Compound	Space group	System	experimental value	Theory	E_form [eV per atom]
NaSbTeSe	#160	-	-	HSE06+D3	-0.61
ThB₆	#221	spin-unpolarized	ThB6 (cubic, D2_1 type, Pm-3m): formation enthalpy = -66 kcal/mol (298 K)	GGA-PBE	-0.49
EuP₂O₃N₂	#5	-	-	r2SCAN meta-GGA	-1.95
KYMn2O6	Cmmm	-	-	r2SCAN meta-GGA	-2.46
NiMnSnS₄	#10	-	-	r2SCAN meta-GGA	-0.64
NiMn₂(BO₃)₂	#58	-	-	r2SCAN+U	-2.22
Rb2PtTe2	Immm	-	-	r2SCAN meta-GGA	-0.96
MgHfS₃	#70	-	-	r2SCAN meta-GGA	-1.69
VO₂	#12	-	VO2 (α): formation enthalpy = -715.5 kJ/mol, or -2.4718 eV/atom (298 K)	r2SCAN+U	-2.40
ThRhPtSi	Cmcm	-	-	r2SCAN meta-GGA	-1.27
Ba₂(BO₃)(NO₃)	#31	-	-	r2SCAN meta-GGA	-2.15
TiVAlN	#164	-	-	r2SCAN meta-GGA	-1.08
Tl₃CrS₄	#217	-	-	r2SCAN+rVV10	-0.53
NaIn(TeO₃)₂	#61	-	-	r2SCAN+rVV10	-1.51
Cr₂B₂O₅	#2	-	-	r2SCAN+U+rVV10	-2.25
Re₂Ni₃Ge	#164	-	-	r2SCAN meta-GGA	0.04
WBr₂F	#12	-	-	r2SCAN+rVV10	-1.12
Li₅Au₂Ge₂	#164	-	-	r2SCAN meta-GGA	-0.48
LaTaN₃	#47	-	-	r2SCAN meta-GGA	-1.21
MoF₅	#12	-	formation enthalpy = -1387.4 kJ/mol (monoclinic, 298 K)	r2SCAN+U	-2.62
KLi₂CuO₂	#12	-	-	r2SCAN meta-GGA	-1.45
Li₂CdGeS₄	#31	-	-	r2SCAN meta-GGA	-1.00
PbMgBr₄	#13	-	-	r2SCAN+rVV10	-1.33
NiSb2	Pnnm	-	formation enthalpy = -74.1 kJ/mol (ε)	r2SCAN meta-GGA	-0.19